Crystal & System & Functional & Remark & Result \\
\hline
gas-phase Ir(hfac)(CO)2 + CH4 oxidative addition yielding IrH(hfac)(CH3)(CO)2 & hfac: hexafluoroacetylacetonate & PW6B95-D3(BJ)//ωB97X-D3(BJ) & the same calculation in ωB97M-V missed its lab check on activation energies & 298 K activation enthalpy for the singlet channel measured from the separated-reactant asymptote 159.3 kJ/mol \\
amorphous In-Ga-Zn-O (In:Ga:Zn = 1:3:6) & O atom (bonded to 2 In, 1 Ga and 1 Zn; 2.70 Å from the defect) at an O vacancy holding one H (charge -1; as H on metal; the missing O was bonded to 3 In and 1 Zn; nearest metals In at 2.1 Å, Zn at 2.3 Å, In at 2.4 Å, In at 2.4 Å and In at 3.1 Å) & HSE06 on r2SCAN geometries & such values missed their lab check; a learned potential made the glass; it may ionize in a larger cell; metals trap two of the electrons, and in HSE06 such forms are almost never as stable as charge +1 & C_Q(¹⁷O) 2.71 MHz \\
adsorbed SiHCl2 on Si-terminated TaSi2(10-12) carrying 9.2 pre-adsorbed Cl per nm² & in-plane cell area 1.53 nm² & rev-vdW-DF2 & the surface itself rearranges; the layer rearranges into a higher form than its reference, and a lower one may exist; an adsorbed state may be short-lived; the layer has a lower arrangement that the search missed; may include a further rebuilding of the surface; the layer is metastable & Bader net charge Q_ads 0.06 e; ΔΦ_ads 0.00 eV; highest harmonic vibrational frequency of the adsorbate 2202 cm^-1 \\
outward hopping of atomic O at the Pd(111) facet & 1.7 O atoms/nm², from the lowest-energy site at a depth of 2.15–4.3 Å to the lowest-energy site within 2.15 Å below the surface & rev-vdW-DF2 & not checked against measurements; not the effective barrier, as the route passes a lower minimum that would trap the atom & saddle-point energy relative to the initial site, ZPE not included 1.02 eV \\
O vacancy with added S near the amorphous HfO2/amorphous In2O3 interface & 5.4 Å deep in a-HfO2, measured from interface 1 & r2SCAN & one site in one model; a metastable level in HSE06; the same calculation in HSE06 missed its lab check & E(+1/0) − EV, with EV of amorphous In2O3 0.44 eV \\
reaction Al(CH3CH(CH2)CH3)(dmap)* → Al(dmap)* + CH3CH(CH2)CH3* on Al/Cu-terminated η2-CuAl(001) (axes b < c < a) & dmap: 1-dimethylamino-2-propoxide & rev-vdW-DF2 & this method puts whole depositions too far uphill & ΔEr (each adsorbed species calculated separately) -0.09 eV \\
amorphous In-Ga-Zn-O (In:Ga:Zn = 3:2:1) & O atom (bonded to 3 In and 1 Ga; 2.41 Å from the defect) at an O vacancy (charge 0; the missing O was bonded to 3 In and 1 Ga; nearest metals Ga at 1.6 Å, In at 2.0 Å, In at 2.6 Å, In at 2.6 Å and In at 3.6 Å) & HSE06 on r2SCAN geometries & such values missed their lab check; a learned potential made the glass & C_Q(¹⁷O) -3.65 MHz \\
Si(111), with one H on each top Si atom, after adsorbing 5.2 HF per nm² & 1.15 nm² cell & r2SCAN+rVV10 & a rebuilt layer, which a real surface needn't reach & pre-modification mean Bader charge of surface Si that becomes bonded to 1 added H 0.45 e \\
initially bare Au(100), after adsorbing 17.8 F per nm² & removal of one surface atom as AuF3(g), 1.34 nm² cell & rev-vdW-DF2//r2SCAN+rVV10 & not checked against measurements; a rebuilt layer, which a real surface needn't reach; an upper bound & ΔE_removal at the most favorable site found, with any ligands drawn from the surface 2.09 eV \\
rock salt AlN with C on 4.17% of the anion sites and O on 4.17% of the anion sites & stress-free, Al48C2N44O2 cell & PBEsol & the same calculation in r2SCAN+rVV10 missed its lab check & relative energy with respect to the wurtzite phase 200.7 meV per formula unit \\
amorphous In-Ga-Zn-O (In:Ga:Zn = 1:2:1) & Ga atom (bonded to 4 O; 3.43 Å from the defect) at interstitial H (charge -1; as H on metal; nearest metals Ga at 1.5 Å, Zn at 2.3 Å, Ga at 3.1 Å, Ga at 3.2 Å and Ga at 3.2 Å) & LAK on r2SCAN geometries & such values missed their lab check; a learned potential made the glass; usually not the lowest form at this charge & C_Q(⁷¹Ga) 14.2 MHz \\
uncovered (10-10) surface of hexagonal wurtzite-type ZnO & ordered monolayer of the phosphonic acid C6H2F5O3P (R-PO(OH)2 → RPO3H* + H*, R = pentafluorophenyl, H* on a surface anion), coverage 2.98 molecules nm⁻², 1 per surface cell & rev-vdW-DF2 & this kind of calculation missed its lab check; such tilts were far too large & tail tilt angle θ from the surface normal 19 ° \\